Computed values

We ran GGA-PBEsol on O9Sn2Sr3Zr in Cmmm, No. 65 and found that its formation enthalpy is -2.67 eV atom⁻¹.
When AlIn2O6Sc in R3, No. 146 is calculated with SevenNet-l3i5 (machine-learned potential), the formation enthalpy is -2.37 eV atom⁻¹.